Relaxed structures from a DFT study of an ordered monolayer of the thiol C8H18S (R-SH → RS* + H*, R = octyl, H* on a surface anion) on bare hexagonal La2O3(0001)

They can include metastable forms, forms that only their symmetry keeps from distorting, and reference structures, such as a clean host or a free molecule. Many lattices were held, and may come from another functional. Learned potentials proposed many of the starting structures, and made any amorphous part.

A slab (16 C, 36 H, 12 La, 18 O and 2 S atoms), relaxed in rev-vdW-DF2 with the first 15 atoms held:
84
Lattice="-5.893 -3.4023 0 0 -6.8046 0 0 0 42" pbc="T T F"
O -1.966 -5.671 1
O -3.93 -2.269 1
O -0.001 -2.269 1
La -3.93 -4.537 1.603
La -0.001 -4.537 1.603
La -1.965 -1.135 1.603
O -3.931 -6.804 3.106
O -0.002 -6.804 3.106
O -1.966 -3.402 3.106
La -1.969 -5.674 4.585
La -3.933 -2.271 4.585
La -0.005 -2.271 4.585
O -3.933 -4.539 5.241
O -0.004 -4.539 5.241
O -1.968 -1.137 5.241
O -1.966 -5.54 7.092
O -3.937 -2.337 7.081
O -0.008 -2.321 7.078
La -5.82 -7.969 7.742
La -1.97 -7.833 7.689
La -4 -4.591 7.756
O -3.776 -6.985 9.205
O -0.208 -0.168 9.338
O -1.995 -2.407 9.619
H -1.794 -3.36 9.811
O -3.636 -4.462 10.225
O -0.419 -4.392 10.21
La -4.178 -9.006 10.712
La -5.676 -5.596 10.812
La -2.024 -5.897 10.893
O -3.954 -6.901 12.128
S -2.037 -3.143 12.617
S -5.887 -10.119 12.948
H -4.005 -7.071 13.088
H -5.656 -5.478 14.008
H -4.116 -4.583 13.976
C -5.194 -4.491 14.186
C -2.301 -2.669 14.356
H -3.386 -2.567 14.524
H -1.862 -1.669 14.509
H -2.136 -4.688 15.099
H -0.623 -3.81 15.097
C -1.702 -3.693 15.314
C -5.433 -4.058 15.634
H -4.994 -3.056 15.801
H -0.625 -0.536 15.814
H -5.278 -6.06 16.447
H -3.763 -5.178 16.442
C -4.844 -5.063 16.632
C -1.909 -3.335 16.784
H -2.987 -3.221 16.99
H -1.469 -2.344 16.993
H -1.754 -5.365 17.52
H -0.23 -4.487 17.522
C -1.312 -4.371 17.734
C -5.062 -4.682 18.1
H -4.622 -3.684 18.296
H -0.253 -1.161 18.297
H -4.91 -6.696 18.877
H -3.394 -5.82 18.878
C -4.473 -5.703 19.077
C -1.514 -4.024 19.207
H -2.591 -3.907 19.412
H -1.074 -3.033 19.413
H -5.731 -8.573 19.961
H -1.361 -6.05 19.959
C -0.921 -5.054 20.166
C -4.682 -5.344 20.549
H -5.764 -5.228 20.754
H -4.241 -4.349 20.756
H -4.529 -7.362 21.305
H -3.013 -6.488 21.306
C -4.089 -6.374 21.514
C -1.13 -4.694 21.637
H -2.208 -4.576 21.83
H -0.693 -3.702 21.832
H -0.989 -6.717 22.447
H -5.345 -9.232 22.45
C -0.539 -5.721 22.601
C -4.297 -6.016 22.985
H -5.368 -5.931 23.23
H -3.832 -5.047 23.23
H -3.86 -6.775 23.653
H -0.705 -5.436 23.652

A slab (16 C, 36 H, 12 La, 18 O and 2 S atoms), relaxed in rev-vdW-DF2 with the first 15 atoms held:
84
Lattice="-5.893 -3.4023 0 0 -6.8046 0 0 0 42" pbc="T T F"
O -1.966 -5.671 1
O -3.93 -2.269 1
O -0.001 -2.269 1
La -3.93 -4.537 1.603
La -0.001 -4.537 1.603
La -1.965 -1.135 1.603
O -3.931 -6.804 3.106
O -0.002 -6.804 3.106
O -1.966 -3.402 3.106
La -1.969 -5.674 4.585
La -3.933 -2.271 4.585
La -0.005 -2.271 4.585
O -3.933 -4.539 5.241
O -0.004 -4.539 5.241
O -1.968 -1.137 5.241
O -1.964 -5.556 7.082
O -3.894 -2.326 7.098
O -0.049 -2.325 7.09
La -5.81 -7.988 7.736
La -1.968 -7.82 7.708
La -4.019 -4.598 7.74
O -3.795 -6.873 9.199
O -0.15 -0.106 9.281
H -2.034 -3.127 9.948
O -1.971 -2.136 9.892
O -3.542 -4.299 10.134
O -0.359 -4.33 10.143
La -4.218 -8.931 10.779
La -2.002 -5.813 10.818
La -5.621 -5.577 10.789
O -3.911 -6.816 12.145
S -1.983 -3.288 12.737
S -0.079 -6.747 12.818
H -3.818 -6.974 13.104
H -4.302 -4.334 14.224
H -5.835 -5.257 14.261
C -5.396 -4.247 14.306
C -1.658 -3.946 14.415
H -2.125 -4.945 14.486
H -0.571 -4.123 14.488
H -3.211 -2.935 15.541
H -1.677 -2.082 15.524
H -5.379 -9.312 15.581
H -1.009 -6.799 15.596
C -5.804 -3.529 15.587
C -2.12 -3.089 15.59
H -5.789 -5.28 16.864
H -2.158 -4.78 16.939
H -4.271 -4.394 16.853
C -5.366 -4.261 16.856
H -0.634 -3.906 16.933
C -1.732 -3.757 16.912
H -5.363 -9.303 18.115
H -0.994 -6.781 18.12
C -5.789 -3.522 18.127
C -2.157 -3.008 18.174
H -3.251 -2.865 18.174
H -1.729 -1.991 18.168
H -5.799 -5.25 19.427
H -2.153 -4.766 19.431
H -4.281 -4.371 19.424
C -5.375 -4.231 19.415
H -0.63 -3.886 19.427
C -1.729 -3.742 19.445
H -5.378 -9.267 20.663
H -1.011 -6.745 20.664
C -5.805 -3.484 20.677
C -2.125 -3.053 20.75
H -3.219 -2.911 20.78
H -1.698 -2.036 20.779
H -2.1 -4.861 21.926
H -0.575 -3.987 21.924
H -5.821 -5.204 21.983
H -4.305 -4.327 21.983
C -5.398 -4.186 21.973
C -1.67 -3.843 21.979
C -5.834 -3.431 23.228
H -5.394 -9.225 23.257
H -1.037 -6.712 23.259
C -2.035 -3.203 23.317
H -3.123 -3.078 23.421
H -1.58 -2.208 23.425
H -5.529 -3.958 24.146
H -1.689 -3.821 24.162

A slab (16 C, 36 H, 12 La, 18 O and 2 S atoms), relaxed in rev-vdW-DF2 with the first 15 atoms held:
84
Lattice="-5.893 -3.4023 0 0 -6.8046 0 0 0 42" pbc="T T F"
O -1.966 -5.671 1
O -3.93 -2.269 1
O -0.001 -2.269 1
La -3.93 -4.537 1.603
La -0.001 -4.537 1.603
La -1.965 -1.135 1.603
O -3.931 -6.804 3.106
O -0.002 -6.804 3.106
O -1.966 -3.402 3.106
La -1.969 -5.674 4.585
La -3.933 -2.271 4.585
La -0.005 -2.271 4.585
O -3.933 -4.539 5.241
O -0.004 -4.539 5.241
O -1.968 -1.137 5.241
O -3.948 -9.009 7.072
O -1.969 -5.769 7.088
O -5.88 -5.607 7.061
La -3.855 -4.486 7.692
La -0.083 -4.484 7.687
La -1.963 -1.262 7.804
O -1.967 -3.528 8.868
O -4.248 -5.629 9.847
O -5.627 -9.009 9.863
O -1.959 -7.395 10.268
La -1.952 -4.925 10.756
La -4.088 -7.816 11.156
La -5.738 -4.449 11.219
O -3.515 -3.271 11.664
O -0.459 -3.271 11.78
H -3.512 -3.451 12.633
H -0.42 -3.631 12.701
S -3.641 -5.706 13.191
S -0.066 -5.794 13.39
H -3.409 -8.738 14.274
H -1.897 -7.802 14.388
C -2.894 -7.941 14.842
C -3.7 -6.645 14.753
H -4.76 -6.849 14.974
C -0.208 -5.959 15.218
H -5.805 -4.687 15.328
H -4.328 -3.756 15.397
H -1.277 -5.982 15.476
H -3.347 -5.948 15.529
H -5.694 -8.438 15.66
C -5.365 -3.776 15.769
H -2.475 -3.676 16.148
H -0.984 -2.749 16.217
C -2.775 -8.332 16.316
C -2.003 -2.805 16.639
H -3.791 -8.411 16.745
H -2.307 -7.49 16.86
C -5.371 -3.874 17.304
H -5.072 -6.014 17.391
H -3.588 -5.083 17.447
H -4.921 -2.962 17.735
H -0.516 -0.484 17.677
C -4.623 -5.105 17.827
H -1.653 -5.171 18.146
H -0.153 -4.259 18.18
C -1.929 -3.023 18.152
C -1.179 -4.276 18.59
H -2.954 -3.049 18.563
H -1.458 -2.138 18.617
H -4.311 -7.399 19.368
H -2.81 -6.494 19.391
C -4.58 -5.251 19.352
C -3.832 -6.507 19.81
H -5.608 -5.266 19.757
H -4.107 -4.357 19.798
C -1.122 -4.428 20.111
H -5.237 -9.084 20.194
H -0.858 -6.589 20.16
H -2.149 -4.435 20.514
H -0.646 -3.534 20.548
C -0.381 -5.682 20.56
C -3.752 -6.674 21.331
H -1.962 -7.931 21.417
H -3.482 -2.042 21.383
H -0.349 -5.774 21.659
C -3.004 -7.935 21.774
H -4.775 -6.69 21.75
H -3.265 -5.785 21.772
H -2.978 -8.019 22.872

A slab (16 C, 36 H, 16 La, 24 O and 2 S atoms), relaxed in rev-vdW-DF2 with the first 20 atoms held:
94
Lattice="-7.8573 0 0 0 -6.8046 0 0 0 42" pbc="T T F"
O -5.894 -5.671 1
O -1.966 -5.671 1
O -3.93 -2.268 1
O -0.001 -2.268 1
La -3.93 -4.537 1.603
La -0.001 -4.537 1.603
La -5.894 -1.135 1.603
La -1.965 -1.135 1.603
O -5.895 -3.402 3.106
O -1.966 -3.402 3.106
O -3.931 0 3.106
O -0.002 0 3.106
La -5.898 -5.674 4.585
La -1.969 -5.674 4.585
La -3.933 -2.271 4.585
La -0.005 -2.271 4.585
O -3.933 -4.539 5.241
O -0.004 -4.539 5.241
O -5.897 -1.137 5.241
O -1.969 -1.137 5.241
O -1.886 -5.734 7.07
O -5.977 -5.622 7.136
O -4.014 -2.329 7.07
O -7.783 -2.219 7.136
La -0.099 -4.444 7.714
La -5.802 -1.042 7.715
La -3.871 -4.63 7.751
La -2.03 -1.228 7.752
O -2.06 -3.454 9.049
O -3.843 -0.048 9.049
O -7.678 -4.74 10.139
O -4.549 -4.242 10.073
O -6.082 -1.337 10.139
O -1.36 -0.846 10.083
La -2.114 -5.548 10.659
La -3.783 -2.147 10.66
La -5.855 -5.873 11.005
La -0.043 -2.471 11.011
O -2.102 -3.417 12.067
O -3.801 -0.013 12.067
S -5.54 -3.447 12.844
S -0.355 -0.039 12.841
H -2.43 -3.504 12.982
H -3.459 -0.096 12.978
H -0.606 -4.225 14.229
H -5.204 -0.85 14.224
C -0.069 -6.279 14.561
C -5.801 -2.883 14.569
H -6.852 -6.061 14.687
H -6.868 -2.638 14.7
H -1.957 -5.234 14.79
H -3.885 -1.893 14.798
C -0.875 -5.036 14.93
C -4.961 -1.663 14.933
H -5.569 -3.724 15.246
H -0.321 -0.307 15.241
H -4.782 -5.912 15.954
H -0.818 -2.473 15.979
C -0.6 -4.593 16.368
C -5.222 -1.188 16.363
H -7.361 -4.586 16.533
H -6.313 -1.066 16.509
C -4.529 -6.677 16.717
H -2.256 -3.219 16.694
C -1.149 -3.214 16.735
H -3.43 -0.001 16.668
H -1.007 -5.345 17.071
H -4.907 -1.971 17.08
H -4.485 -4.082 17.74
H -0.698 -0.643 17.767
C -4.933 -6.167 18.1
H -6.034 -6.046 18.131
C -0.675 -2.774 18.12
H -7.427 -2.851 18.157
H -3.171 -4.981 18.512
C -4.27 -4.853 18.506
C -1.083 -1.359 18.519
H -2.186 -1.266 18.495
H -1.053 -3.488 18.877
H -4.694 -0.134 18.859
H -0.558 -5.611 19.6
H -4.176 -2.263 19.604
H -5.828 -4.182 19.845
C -4.735 -4.354 19.876
H -7.32 -1.064 19.914
C -0.565 -0.965 19.903
C -0.958 -6.351 20.312
H -2.055 -6.234 20.332
C -4.023 -3.081 20.328
H -2.937 -3.246 20.415
H -4.575 -5.154 20.624
H -0.944 -1.686 20.65
H -0.575 -6.093 21.311
H -4.389 -2.734 21.307

A slab (16 C, 36 H, 16 La, 24 O and 2 S atoms), relaxed in rev-vdW-DF2 with the first 20 atoms held:
94
Lattice="3.9286 6.8046 0 -3.9286 6.8046 0 0 0 42" pbc="T T F"
O -0.001 4.536 1
O -1.966 7.938 1
O 1.963 7.938 1
O -0.001 11.341 1
La -0.001 2.267 1.603
La -1.965 5.67 1.603
La 1.963 5.67 1.603
La -0.001 9.072 1.603
O 1.962 3.402 3.106
O -0.002 6.805 3.106
O 3.926 6.805 3.106
O 1.962 10.207 3.106
La -0.005 4.533 4.585
La -1.969 7.936 4.585
La 1.96 7.936 4.585
La -0.005 11.338 4.585
O -0.004 2.265 5.241
O -1.969 5.668 5.241
O 1.96 5.668 5.241
O -0.004 9.07 5.241
O -0.026 4.544 6.955
O 1.938 7.946 6.955
O -1.93 7.914 7.269
O 0.034 11.316 7.27
La -0.053 2.292 7.721
La -1.887 5.623 7.749
La 1.911 5.694 7.721
La 0.078 9.025 7.749
O -1.626 3.219 9.273
O 0.339 6.621 9.276
O 1.49 3.631 9.381
O 3.455 7.034 9.381
O -2.116 5.799 10.237
O -0.152 9.202 10.236
La -2.093 8.047 10.584
La -0.129 11.449 10.584
La -0.176 4.596 10.76
La 1.788 7.998 10.759
O 0.059 2.185 11.813
O 2.023 5.588 11.814
H -0.352 2.438 12.671
H 1.611 5.842 12.671
S -0.471 7.024 12.837
S 1.493 10.425 12.837
H -3.508 6.336 13.706
H -1.543 9.739 13.707
H -2.635 8.451 14.256
H -0.67 11.852 14.256
C -2.5 4.562 14.41
C -0.536 7.964 14.411
H -1.536 5.081 14.526
H 0.428 8.483 14.527
C -1.684 8.964 14.486
C 0.281 12.366 14.486
H -0.632 7.224 15.223
H 1.333 10.626 15.223
H 1.097 4.62 15.303
H 3.062 8.022 15.301
H 0.044 3.281 15.766
H 2.008 6.683 15.765
C -1.773 9.615 15.868
C 0.192 13.017 15.867
C 0.992 3.788 16.028
C 2.956 7.19 16.027
H -2.787 6.732 16.094
H -0.822 10.134 16.095
H -1.87 8.819 16.632
H 0.095 12.221 16.632
H -0.072 6.216 16.981
H 1.892 9.619 16.981
C 0.9 4.346 17.45
H -1.191 4.904 17.354
C 2.865 7.749 17.448
H 0.773 8.307 17.355
H -0.099 1.417 17.715
H 1.865 4.819 17.717
C -0.228 5.354 17.658
C 1.737 8.757 17.658
H 0.774 3.505 18.159
H 2.738 6.907 18.158
H -1.222 7.795 18.626
H 0.743 11.196 18.631
H -2.408 6.534 19.024
H -0.441 9.934 19.029
C -0.33 5.862 19.097
C 1.637 9.263 19.097
C -1.411 6.927 19.28
C 0.556 10.328 19.284
H -1.31 2.865 19.404
H 0.651 6.268 19.406
H -0.53 5.009 19.771
H 1.439 8.409 19.771
H -1.452 7.295 20.318
H 0.517 10.694 20.322

A slab (16 C, 36 H, 16 La, 24 O and 2 S atoms), relaxed in rev-vdW-DF2 with the first 20 atoms held:
94
Lattice="-7.8573 0 0 0 -6.8046 0 0 0 42" pbc="T T F"
O -5.894 -5.671 1
O -1.966 -5.671 1
O -3.93 -2.268 1
O -0.001 -2.268 1
La -3.93 -4.537 1.603
La -0.001 -4.537 1.603
La -5.894 -1.135 1.603
La -1.965 -1.135 1.603
O -5.895 -3.402 3.106
O -1.966 -3.402 3.106
O -3.931 0 3.106
O -0.002 0 3.106
La -5.898 -5.674 4.585
La -1.969 -5.674 4.585
La -3.933 -2.271 4.585
La -0.005 -2.271 4.585
O -3.933 -4.539 5.241
O -0.004 -4.539 5.241
O -5.897 -1.137 5.241
O -1.969 -1.137 5.241
O -1.881 -5.73 7.062
O -5.975 -5.623 7.137
O -4.031 -2.332 7.079
O -7.779 -2.225 7.13
La -0.096 -4.444 7.718
La -2.032 -1.23 7.732
La -5.812 -1.036 7.726
La -3.866 -4.634 7.755
O -2.056 -3.46 9.041
O -3.834 -0.051 9.047
O -1.328 -0.834 10.012
O -4.545 -4.234 10.082
O -7.669 -4.708 10.163
O -6.094 -1.285 10.175
La -3.784 -2.126 10.63
La -2.074 -5.558 10.662
La -0.059 -2.433 11.023
La -5.846 -5.821 11.053
O -2.095 -3.405 12.078
O -3.749 -0.008 12.052
S -0.267 -6.8 12.903
H -2.586 -3.478 12.922
S -5.438 -3.38 12.858
H -3.637 -0.143 13.011
H -5.274 -0.704 14.117
H -2.227 -6.224 14.205
H -0.604 -4.24 14.171
C -1.148 -6.301 14.437
C -5.906 -2.718 14.502
H -6.981 -2.478 14.479
C -5.141 -1.464 14.908
C -0.659 -4.971 14.998
H -4.057 -1.686 14.989
H -1.041 -0.302 15.182
H -5.761 -3.516 15.25
H -7.481 -5.095 15.364
H -2.575 -4.247 15.718
H -5.001 -5.674 15.84
H -0.895 -2.376 15.859
C -1.552 -4.413 16.113
H -6.758 -0.693 16.096
C -5.677 -0.89 16.22
C -4.993 -6.406 16.673
C -0.998 -3.107 16.684
H -3.925 -6.603 16.896
H -1.658 -5.159 16.925
H -5.598 -1.648 17.024
H -7.826 -3.284 17.053
H -2.838 -2.224 17.42
H -6.734 -5.571 17.636
H -4.914 -3.793 17.63
H -0.996 -0.493 17.577
C -1.83 -2.479 17.803
C -5.682 -5.8 17.896
C -5.015 -4.539 18.442
C -1.17 -1.227 18.387
H -1.989 -3.219 18.61
H -5.734 -6.559 18.7
H -3.982 -4.775 18.763
H -0.165 -1.491 18.77
H -2.969 -0.274 19.119
H -1.081 -5.38 19.302
H -6.807 -3.664 19.273
H -4.969 -1.906 19.416
C -1.973 -0.559 19.505
C -5.785 -3.921 19.61
C -1.271 -6.135 20.084
C -5.105 -2.681 20.188
H -2.159 -1.294 20.309
H -5.911 -4.681 20.404
H -0.295 -6.406 20.519
H -4.107 -2.926 20.585
H -1.871 -5.656 20.874
H -5.694 -2.238 21.008

A slab (16 C, 36 H, 20 La, 30 O and 2 S atoms), relaxed in rev-vdW-DF2 with the first 25 atoms held:
104
Lattice="-9.8216 3.4023 0 0 -6.8046 0 0 0 42" pbc="T T F"
O -1.966 -5.671 1
O -7.859 -2.269 1
O -3.93 -2.269 1
O -0.001 -2.269 1
O -5.894 1.134 1
La -3.93 -4.537 1.603
La -0.001 -4.537 1.603
La -5.894 -1.135 1.603
La -1.965 -1.135 1.603
La -7.858 2.267 1.603
O -5.895 -3.402 3.106
O -1.966 -3.402 3.106
O -7.859 0 3.106
O -3.931 0 3.106
O -0.002 0 3.106
La -1.969 -5.674 4.585
La -7.862 -2.271 4.585
La -3.933 -2.271 4.585
La -0.005 -2.271 4.585
La -5.898 1.131 4.585
O -3.933 -4.539 5.241
O -0.004 -4.539 5.241
O -5.897 -1.137 5.241
O -1.968 -1.137 5.241
O -7.861 2.265 5.241
O -0.037 -2.306 7.018
O -5.868 1.108 6.993
O -1.895 -5.66 7.079
O -3.993 -2.26 7.077
O -7.865 -2.236 7.177
La -3.914 -4.554 7.707
La -5.921 -1.084 7.738
La -1.989 -1.14 7.699
La -7.855 2.226 7.685
La -9.798 -1.096 7.774
O -7.882 0.45 9.15
O -5.61 -3.946 9.419
O -2.308 -3.347 9.356
O -0.175 -0.402 9.371
O -3.575 0.029 9.363
O -6.008 -1.328 10.164
O -9.746 -1.213 10.354
La -1.902 -5.766 10.723
La -4.029 -2.391 10.681
La -9.75 1.092 10.695
La -5.999 0.978 10.764
La -7.913 -2.482 11.009
O -7.872 2.093 11.562
O -2.056 -1.291 11.731
O -3.893 -4.642 11.867
H -1.297 -3.859 12.659
H -1.879 -1.025 12.661
H -3.947 -4.667 12.843
S -6.009 -1.244 12.92
S -0.179 -5.966 13.258
C -0.689 -4.227 13.522
H -9.605 -0.185 13.569
H -7.412 0.911 14.047
H -2.661 -2.31 14.059
C -6.524 -0.961 14.658
H -2.395 -4.686 14.774
C -1.526 -4 14.785
H -1.104 -1.877 14.795
H -7.433 -1.564 14.827
C -1.984 -2.544 14.905
C -6.809 0.521 14.89
H -5.856 1.087 14.86
H -5.744 -1.333 15.343
H -3.608 -0.387 15.395
H -8.305 2.706 15.475
H -0.925 -4.288 15.666
C -2.71 -2.183 16.201
H -2.051 -0.13 16.189
H -8.51 0.262 16.192
C -7.547 0.812 16.196
H -3.652 -2.76 16.28
C -3.006 -0.684 16.278
C -7.817 2.304 16.385
H -6.852 -3.961 16.476
H -4.512 -5.211 16.737
H -9.4 -2.294 16.852
H -2.093 -2.477 17.072
H -6.976 0.417 17.058
H -2.942 -5.043 17.526
H -9.659 2.086 17.493
H -4.708 -0.756 17.622
C -3.727 -0.247 17.552
C -3.926 1.268 17.618
C -8.691 2.615 17.599
C -8.953 -2.696 17.783
H -7.988 -2.166 17.91
H -0.731 -3.842 18.246
H -3.147 -0.58 18.435
H -8.22 2.208 18.515
H -1.012 -6.3 18.824
C -4.616 -5.06 18.895
H -4.749 -3.966 18.898
C -0.045 -5.782 18.966
H -5.613 1.287 19.007
C -0.284 -4.284 19.152
H -9.159 -0.349 19.341
H -4.025 -5.328 19.787
H -9.428 -2.803 19.888
H -0.963 -4.076 19.994

A slab (16 C, 36 H, 20 La, 30 O and 2 S atoms), relaxed in rev-vdW-DF2 with the first 25 atoms held:
104
Lattice="-9.8216 3.4023 0 0 -6.8046 0 0 0 42" pbc="T T F"
O -1.966 -5.671 1
O -7.859 -2.269 1
O -3.93 -2.269 1
O -0.001 -2.269 1
O -5.894 1.134 1
La -3.93 -4.537 1.603
La -0.001 -4.537 1.603
La -5.894 -1.135 1.603
La -1.965 -1.135 1.603
La -7.858 2.267 1.603
O -5.895 -3.402 3.106
O -1.966 -3.402 3.106
O -7.859 0 3.106
O -3.931 0 3.106
O -0.002 0 3.106
La -1.969 -5.674 4.585
La -7.862 -2.271 4.585
La -3.933 -2.271 4.585
La -0.005 -2.271 4.585
La -5.898 1.131 4.585
O -3.933 -4.539 5.241
O -0.004 -4.539 5.241
O -5.897 -1.137 5.241
O -1.968 -1.137 5.241
O -7.861 2.265 5.241
O -0.013 -2.301 7.003
O -5.88 1.112 7.006
O -1.908 -5.668 7.064
O -4.004 -2.261 7.099
O -7.859 -2.234 7.197
La -3.916 -4.555 7.707
La 0 -4.497 7.748
La -1.972 -1.151 7.702
La -7.864 2.232 7.706
La -5.921 -1.075 7.756
O -7.838 0.526 9.247
O -2.275 -3.398 9.34
O -5.6 -3.902 9.447
O -0.29 -0.509 9.4
O -3.559 0.043 9.371
O -9.701 -1.315 10.176
O -5.986 -1.255 10.207
La -3.974 -2.348 10.649
La -1.881 -5.764 10.684
La -9.708 1.025 10.765
La -5.978 1.058 10.817
La -7.83 -2.407 11.056
O -7.849 2.189 11.622
O -3.854 -4.6 11.841
O -1.977 -1.208 11.828
H -3.796 -4.557 12.815
H -2.018 -1.239 12.804
S -5.667 -1.396 12.943
S -9.81 -1.143 12.935
H -8.777 1.273 13.989
H -3.881 0.614 14.44
C -9.325 -0.718 14.649
C -5.444 -1.834 14.709
H -5.524 -2.932 14.791
H -3.275 -1.765 14.76
H -8.333 -1.167 14.809
C -9.244 0.794 14.87
H -0.446 -2.189 14.955
H -6.287 -1.404 15.276
C -4.135 -1.352 15.327
H -0.196 -4.592 15.364
C -4.011 0.168 15.445
H -8.223 -3.578 15.551
H -2.516 -4.175 15.705
H -4.967 0.572 15.837
H -7.371 0.826 15.92
H -1.905 0.245 15.972
C -8.416 1.145 16.108
H -4.065 -1.787 16.341
C -2.875 0.595 16.376
C -8.423 2.632 16.464
C -2.811 -4.703 16.633
H -9.434 2.928 16.807
H -3.826 -4.336 16.886
H -8.76 0.555 16.978
H -6.38 -4.076 17.143
H -1.425 -2.312 17.138
H -7.385 -1.713 17.059
H -3.005 0.077 17.347
H -0.842 -4.725 17.544
C -7.386 -3.822 17.534
C -1.854 -4.336 17.77
C -1.767 -2.835 18.049
C -7.394 -2.355 17.959
H -6.025 0.096 18.206
H -2.782 -2.447 18.26
H -5.274 -2.305 18.351
H -7.536 2.339 18.422
H -8.341 -2.122 18.485
H -2.179 -4.858 18.691
C -6.207 -1.979 18.849
H -9.644 0.538 19.042
C -6.128 -0.48 19.14
C -0.845 -2.492 19.219
H -0.781 -1.404 19.38
H -7.04 -0.124 19.648
H -6.26 -2.548 19.795
H -5.269 -0.232 19.784
H -1.205 -2.952 20.155

A slab (16 C, 36 H, 20 La, 30 O and 2 S atoms), relaxed in rev-vdW-DF2 with the first 25 atoms held:
104
Lattice="-9.8216 3.4023 0 0 -6.8046 0 0 0 42" pbc="T T F"
O -1.966 -5.671 1
O -7.859 -2.269 1
O -3.93 -2.269 1
O -0.001 -2.269 1
O -5.894 1.134 1
La -3.93 -4.537 1.603
La -0.001 -4.537 1.603
La -5.894 -1.135 1.603
La -1.965 -1.135 1.603
La -7.858 2.267 1.603
O -5.895 -3.402 3.106
O -1.966 -3.402 3.106
O -7.859 0 3.106
O -3.931 0 3.106
O -0.002 0 3.106
La -1.969 -5.674 4.585
La -7.862 -2.271 4.585
La -3.933 -2.271 4.585
La -0.005 -2.271 4.585
La -5.898 1.131 4.585
O -3.933 -4.539 5.241
O -0.004 -4.539 5.241
O -5.897 -1.137 5.241
O -1.968 -1.137 5.241
O -7.861 2.265 5.241
O -0.039 -2.307 6.999
O -5.861 1.095 7.009
O -1.908 -5.647 7.067
O -3.999 -2.277 7.059
O -7.853 -2.196 7.2
La -3.92 -4.565 7.689
La -0.001 -4.491 7.738
La -2.003 -1.155 7.694
La -7.861 2.25 7.689
La -5.873 -1.092 7.773
O -3.694 0.091 9.177
O -2.179 -3.239 9.284
O -0.052 -0.428 9.337
O -7.885 0.553 9.267
O -5.909 -3.807 9.353
O -9.733 -1.234 10.31
O -6.004 -1.233 10.362
La -0.033 -2.366 10.619
La -1.973 -5.764 10.682
La -5.874 1.055 10.696
La -7.887 -2.489 10.844
La -4.066 -2.524 10.775
O -3.873 -4.731 11.421
O -2.15 -1.289 11.688
O -7.925 1.926 11.854
H -1.39 -4.006 12.554
H -1.904 -1.03 12.605
H -7.249 -0.739 12.788
H -7.75 2.251 12.766
S -0.145 -6.061 13.123
S -5.873 -2.757 13.172
C -0.739 -4.351 13.398
H -9.688 -0.264 13.415
H -5.612 -0.349 13.372
C -6.457 -1.057 13.516
H -2.736 -2.5 13.966
H -8.16 0.902 14.352
H -2.415 -4.849 14.665
C -1.555 -4.155 14.676
H -1.176 -2.022 14.682
C -2.039 -2.71 14.8
C -7.036 -0.857 14.917
H -7.899 -1.536 15.04
H -6.564 1.259 15.02
C -7.446 0.599 15.145
H -3.743 -0.625 15.292
H -0.93 -4.431 15.543
H -6.28 -1.165 15.662
H -9.031 2.706 15.796
C -2.76 -2.369 16.104
H -2.183 -0.289 16.053
H -3.68 -2.977 16.187
C -3.111 -0.882 16.168
C -8.099 0.885 16.497
H -7.487 -3.851 16.611
H -9.025 0.284 16.594
H -4.731 1.322 16.6
C -8.427 2.369 16.662
H -2.121 -2.637 16.968
H -0.274 -5.718 17.16
H -7.431 0.552 17.313
H -3.16 -5.206 17.354
C -3.827 -0.45 17.447
C -4.113 1.052 17.478
H -4.775 -1.013 17.554
H -8.568 -2.016 17.993
H -0.285 -1.279 18.007
C -9.17 2.714 17.952
C -9.505 -2.602 18.05
H -3.21 -0.726 18.324
H -5.015 -4.201 18.729
C -4.803 1.522 18.758
H -8.564 2.411 18.828
H -5.761 0.997 18.912
C -0.451 -5.626 19.316
H -0.681 -4.548 19.344
H -1.405 -6.174 19.379
H -4.173 1.327 19.641
H -9.691 -2.465 20.22
